First-principles data

At the PBEsol level, ordered Mg0.25Zn0.75S in #156 (under uniaxial strain of -3.6% in the [0001] direction) shows an energy difference ΔE with respect to the unstrained lattice of 8.863 meV per atom and a σ (uniaxial, tension positive) of -3.753 GPa.

At the MACE-MPA-0 (machine-learned potential) level, CuCrS2 in #160 (biaxially strained by +1% in the (0001) plane) shows an energy difference ΔE with respect to the unstrained lattice of 1.674 meV per atom and a mean in-plane stress σ∥ (positive = tensile) of 1.600 GPa.

At the PET-OMAD-S (machine-learned potential) level, InTe-I (under uniaxial strain of -1.5% in the [110] direction) shows an energy difference ΔE with respect to the unstrained lattice of 0.783 meV per atom and a σ (uniaxial, tension positive) of -0.547 GPa.

According to PET-OMAD-S+D3(BJ) (machine-learned potential), epsilon-InSe (biaxially strained by +3% in the (0001) plane) has an energy difference ΔE with respect to the unstrained lattice of 11.94 meV per atom and a mean in-plane stress σ∥ (positive = tensile) of 2.187 GPa.

According to GFN1-xTB (tight binding), SnSi7 in P-43m (+1% biaxial strain in the (001) plane) has an energy difference ΔE with respect to the unstrained lattice of 1.654 meV per atom and a mean in-plane stress σ∥ (positive = tensile) of 1.154 GPa.

According to SevenNet-0 (machine-learned potential), Mg2PBr in #160 (biaxially strained by -3% in the (11-20) plane) has an energy difference ΔE with respect to the unstrained lattice of 6.065 meV per atom and a mean in-plane stress σ∥ (positive = tensile) of -1.207 GPa.

According to PBEsol, Cs2SnGeBr3Cl3 in #47 (biaxially strained by +3% in the (001) plane) (remark: doubtful) has an energy difference ΔE with respect to the unstrained lattice of 9.896 meV per atom.

According to PBE+D4, In2Ga2P3Sb in #38 (under uniaxial strain of -1.6% in the [100] direction) has an energy difference ΔE with respect to the unstrained lattice of 1.934 meV per atom and a σ (uniaxial, tension positive) of -1.526 GPa.